Simulation summary

| Compound | Space group | System | Theory | BEEF-vdW ensemble spread of the N* binding energy [eV] |
|---|---|---|---|---|
| Ta2FeNiGe2 | Pmn21 | (112) slab | the study of adsorption in BEEF-vdW (on RPBE's structures) | 0.23 |